Computed values

Compound  Space group  System  Theory  Remark  Result  observed
PdPtS₂  I4₁22, #98  -  DFT (LDA)  -  volume 17.9 Å³ per atom  -
Zr₃Ru₂NiGa₃  P-62m, #189  -  HISS  -  computed band gap 0.00 eV  -
Mg₃Pd₄Al₂  P-3m1, #164  -  PET-MAD-S 1.6 (machine-learned potential)  -  volume 15.4 Å³ per atom  -
AcCuOTe  P4/nmm, #129  -  LDA+U  -  volume 20.5 Å³ per atom  -
Ca₃S₂Se  P-3m1, #164  -  DFT-PBEsol  without LO-TO splitting  highest zone-center phonon frequency 306 cm⁻¹  -
GaAl₂P₃  Imm2, #44  P = 2 GPa  DFT-PBEsol  -  volume 19.9 Å³ per atom  -
MgSnO₃ (magnesium metastannate)  R32, #155  -  MS0  -  formation energy -2.27 eV per atom  -
OsRuFe2P8  C2/m  -  TASK  -  computed band gap 0.58 eV  -
Rb₂TlInBr₄  P2/m, #10  fixed K₂TlInBr₄ cell  DFT-PBEsol  -  computed band gap 2.39 eV  -
Ti₂BN  Cmcm, #63  -  DFT-HSE06  -  computed band gap 0.00 eV  -
Bi₂TaNbO₈  P2, #3  -  DFT-PBEsol  -  volume 13.1 Å³ per atom  -
CaMg₂S₃  P-3m1, #164  -  DD-PBE0  -  computed band gap 4.11 eV  -
Mg₂LaZn₂  I4/mmm, #139  -3% equibiaxial strain in (110)  SevenNet-l3i5 (machine-learned potential)  without LO-TO splitting  highest zone-center phonon frequency 262 cm⁻¹  -
Sc₂NbB₆  P6/mmm, #191  -  PBEsol+DMFT  -  largest lasting moment of a d shell in the paramagnet 0.050 μB; largest instantaneous moment of a d shell 1.672 μB; mass enhancement of the quasiparticles 1.021  -
MgHg4S4Se  R3m  +1.6% biaxial strain in the (0001) plane  HISS  -  computed band gap 1.16 eV  -
KLi₂SbS₄  I-42m, #121  [110]–[001] shear strain: +3%  DFT-r2SCAN  -  mean distance to the nearest neighbour 2.488 Å; shortest distance from Sb to its first shell of neighbours 2.339 Å; longest distance from Sb to its first shell of neighbours 2.347 Å  -
Mg₃PdAl₃Ge₂  P-62m, #189  -  DFT (LDA)  -  density of states within about 0.2 eV of the Fermi level 0.199 states/eV per atom  -
RbInBr₆  P1, #1  -  DFT (LDA)  doubtful  hole mass (harmonic mean over directions) 2.381 m_e  -
ordered HgS₀.₃₇₅Se₀.₆₂₅  R3m, #160  -  DFT-r2SCAN  without LO-TO splitting  highest zone-center phonon frequency 266 cm⁻¹  -
MgWO₄ (magnesium tungstate)  I4₁/a, #88  -  DFT (LDA)  -  mean electron effective mass 1.45 electron masses  -
NiP₂ (nickel diphosphide)  Pnnm, #58  -  SCAN  doubtful: it includes the strain energy of another functional's geometry  formation energy -0.45 eV per atom  NiP2 (C2/c): formation enthalpy -129.3 kJ/mol (298 K, relative to white phosphorus)
Ba₂CaAl  P4/mmm, #123  -  DFT-r2SCAN  -  density of states within about 0.2 eV of the Fermi level 0.784 states/eV per atom; mean Fermi velocity 3.467 10⁵ m/s; Drude plasma energy (mean over directions) 2.851 eV; Drude plasma energy (in the basal plane) 3.183 eV; Drude plasma energy (along c) 2.031 eV; resistivity times mean free path, ρλ (mean over directions) 26.22 10⁻¹⁶ Ω m²  -
Ba2MgInZn2Ga4  C222  -1.5% biaxial strain in the (001) plane  r2SCAN+rVV10+SOC  -  volume 22.8 Å³ per atom  -
InAl₃N₂As₂  P3m1, #156  -  DFT-r2SCAN  without LO-TO splitting  highest zone-center phonon frequency 688 cm⁻¹  -
In₂TaAlB₈  P6/mmm, #191  -  MS0  -  formation energy 0.04 eV per atom  -
V₃C₂N  Immm, #71  +0.5% equibiaxial strain in (001)  GFN1-xTB (tight binding)  -  energy relative to the unstrained cell 0.853 meV/atom; mean in-plane stress, positive in tension 1.778 GPa  -
CdTa₂O₆ (cadmium metatantalate)  C2/m, #12  -  DFT-PBEsol  -  lowest optical phonon at the zone centre (negative if imaginary) 79.29 cm⁻¹; mean electronic relative permittivity 4.525; long-wavelength refractive index (mean over directions) 2.127  -
TaNbPt₂Pd₈  C2/m, #12  uniaxial [100] strain of +3%  CHGNet 0.3.0 (machine-learned potential)  -  volume 15.7 Å³ per atom  -
HfCo₂Ga  Fm-3m, #225  uniaxial [111] strain of -1%  MACE-MPA-0 (machine-learned potential)  -  energy relative to the unstrained cell 1.278 meV/atom; uniaxial stress, positive in tension -3.081 GPa  -
LaHfRh2  P4/mmm  -  DFT-PBEsol  -  computed band gap 0.00 eV  -
Ir₈PdPt  P4/m, #83  -  optB88-vdW  -  density of states within about 0.2 eV of the Fermi level 1.120 states/eV per atom  -
MoPt₂  Immm, #71  uniaxial [010] strain of -3%  PET-OMAD-S (machine-learned potential)  without LO-TO splitting  highest zone-center phonon frequency 197 cm⁻¹  -